DFT results

With DFT (LDA), we obtain for a neutral Si vacancy (site 14 of 14) in ordered Sn₀.₀₆₂₅Ge₀.₀₆₂₅Si₀.₈₇₅ in R3m, #160 (48 atoms per supercell, pure elements as reference) (remark: doubtful: it includes the strain energy of another functional's geometry) a defect formation energy of 1.99 eV. With BEEF-vdW, we obtain for a neutral Ga-on-Mg antisite in MgV4GaC2 in P-6m2 (32-atom cell, from the pure elements) (remark: doubtful: it includes the strain energy of another functional's geometry) a defect formation energy of -1.25 eV. Calculations on a neutral Ga-on-Ni antisite defect in MnRhNiGa in F4̄3m, #216 (32 atoms per supercell, pure elements as reference) with SevenNet-0 (machine-learned potential) yield a defect formation energy of 0.67 eV. With DFT (LDA), we obtain for a neutral Sn-on-Pb antisite defect (site 1 of 2) in Pb₃SnS₄ in Pmn2₁, #31 (32 atoms per supercell, pure elements as reference) (remark: doubtful: it includes the strain energy of another functional's geometry) a defect formation energy of 0.32 eV. With r²SCAN-L, we obtain for a neutral Si-on-Pt antisite defect (site 2 of 3) in Ca₂ScPt₄Si₃ in C222, #21 (30 atoms per supercell, pure elements as reference) (remark: doubtful: it includes the strain energy of another functional's geometry) a defect formation energy of 1.72 eV. Calculations on a neutral Bi-on-La antisite defect (next to 2 Bi, 8 La and 2 Sn) in La₆SnBi in P4/mmm, #123 (32 atoms per supercell, pure elements as reference) with MACE-MPA-0 (machine-learned potential) yield a defect formation energy of -0.66 eV. With DFT (PBEsol), we obtain for a neutral Sc vacancy in ScBiO₃ in R3̄, #148 (30 atoms per supercell, pure elements as reference) a defect formation energy of 9.93 eV. With DFT (LDA), we obtain for a neutral Ag-on-Zr antisite in Zr2AgAl2 in P4/mbm (40-atom cell, from the pure elements) (remark: doubtful: it includes the strain energy of another functional's geometry) a defect formation energy of 1.66 eV. Calculations on a neutral Co vacancy in Hf₂V₃Co in R3̄m, #166 (24 atoms per supercell, pure elements as reference) with DFT (r2SCAN) yield a defect formation energy of 3.88 eV. Calculations on a neutral Mg vacancy in Mg₂RuGa₃ in R3̄m, #166 (24 atoms per supercell, pure elements as reference) with SCAN+rVV10 yield a defect formation energy of 1.61 eV. Calculations on a neutral S vacancy in GaAlSeS in P3̄m1, #164 (32 atoms per supercell, pure elements as reference) with DFT (LDA) (remark: doubtful: the cell, or its vacuum, may be too small for this result) yield a defect formation energy of 3.01 eV. Calculations on a neutral S vacancy in CuIn₂S₂Se₂ in C2, #5 (35 atoms per supercell, pure elements as reference) with DFT (LDA) (remark: doubtful: it includes the strain energy of another functional's geometry) yield a defect formation energy of 1.27 eV. With PET-OMat-S+D3(BJ) (machine-learned potential), we obtain for a neutral Te vacancy (site 5 of 6) in TaTe3 in P21/m (32-atom cell, Ta-rich) a defect formation energy of 1.88 eV. Calculations on a neutral In vacancy (next to 2 Co and 8 In) in CoIn8 in P31m (27-atom cell, In-rich) with SevenNet-l3i5 (machine-learned potential) yield a defect formation energy of 0.47 eV. Calculations on a neutral Se-on-Te antisite (site 1 of 4) in a sheet of BiSbTe2Se (20-atom cell, from the pure elements) with DFT (PBEsol) yield a defect formation energy of -0.17 eV. With DFT (r2SCAN), we obtain for a neutral Se-on-Ge antisite in SnGeS2Se2 in P3m1 (24-atom cell, from the pure elements) (remark: doubtful: it includes the strain energy of another functional's geometry) a defect formation energy of 1.24 eV. Calculations on a neutral Zn self-interstitial in La₂Zn₄Ga₃Sn in P4̄m2, #115 (30 atoms per supercell, pure elements as reference) with DFT (LDA) (remark: doubtful: it includes the strain energy of another functional's geometry) yield a defect formation energy of 1.63 eV. Calculations on a neutral La vacancy (20-fold site) in Mg2La3Al7 in R-3m (48-atom cell, from the pure elements) with MS-B86bl (remark: doubtful: it includes the strain energy of another functional's geometry) yield a defect formation energy of 2.14 eV. Calculations on a neutral Te vacancy in ordered Cu₂Te₀.₅Se₂.₅ in Pmmn, #59 (40 atoms per supercell, pure elements as reference) with DFT (r2SCAN) yield a defect formation energy of 0.40 eV. Calculations on a neutral Rb self-interstitial in RbNiInCl₆ in P312, #149 (27 atoms per supercell, pure elements as reference) with r²SCAN+rVV10 (remark: doubtful: it includes the strain energy of another functional's geometry) yield a defect formation energy of -1.57 eV. Calculations on a neutral Y vacancy in YMnRuC₂ in I4̄m2, #119 (25 atoms per supercell, pure elements as reference) with hybrid DFT (HSE06) (remark: doubtful: it includes the strain energy of another functional's geometry) yield a defect formation energy of 2.49 eV. Calculations on a neutral Te-on-Ge antisite defect in Ba₂GeTe₂F₂ in P4̄m2, #115 (28 atoms per supercell, pure elements as reference) with DFT (r2SCAN) yield a defect formation energy of 0.38 eV. With hybrid DFT (HSE06), we obtain for a neutral Si self-interstitial in Ge₅Si in R32, #155 (Ge-rich limit, 48-atom supercell) (remark: doubtful: it includes the strain energy of another functional's geometry) a defect formation energy of 4.00 eV. Calculations on a neutral Ba self-interstitial in Ba₃Ti₂PbO₉ in P3̄m1, #164 (30 atoms per supercell, pure elements as reference) with DFT (PBEsol) (remark: doubtful: the cell isn't fully relaxed) yield a defect formation energy of 4.07 eV. Calculations on a neutral Cu vacancy (next to 9 Cu and 3 Mo) in MoCu₅ in R3̄c, #167 (Cu-rich limit, 36-atom supercell) with PET-OMAD-S (machine-learned potential) yield a defect formation energy of 1.44 eV. Calculations on a neutral Ti vacancy in Ti₂Ir in I4/mmm, #139 (Ir-rich limit, 27-atom supercell) with MS-PBEl (remark: doubtful: it includes the strain energy of another functional's geometry) yield a defect formation energy of 2.87 eV. With hybrid DFT (HSE06), we obtain for a neutral O vacancy (site 3 of 8) in NbTi₃O₈ in Cm, #8 (36 atoms per supercell, pure elements as reference) (remark: doubtful: it includes the strain energy of another functional's geometry) a defect formation energy of 5.40 eV. With DFT (PBEsol), we obtain for a neutral Ru vacancy in RuCo2NiAl4 in P4/mmm (32-atom cell, from the pure elements) a defect formation energy of 1.89 eV. Calculations on a neutral O interstitial in Ti2Sn in I4/mmm (27-atom cell, Sn-rich) with DFT (r2SCAN) yield a defect formation energy of -4.78 eV. With DFT (PBEsol), we obtain for a neutral Y-on-Pt antisite defect in Y₂Pt₂Bi in P4/mbm, #127 (30 atoms per supercell, pure elements as reference) (remark: doubtful) a defect formation energy of 2.62 eV. With DFT (PBEsol), we obtain for a neutral Mg vacancy (site 3 of 3) in Mg₃ZrIr₄ in P4/mmm, #123 (32 atoms per supercell, pure elements as reference) a defect formation energy of 3.55 eV. Calculations on neutral interstitial H in SrVNiAs₂ in I4̄m2, #119 (25 atoms per supercell, pure elements as reference) with AM05 (remark: doubtful: it includes the strain energy of another functional's geometry) yield a defect formation energy of 0.19 eV.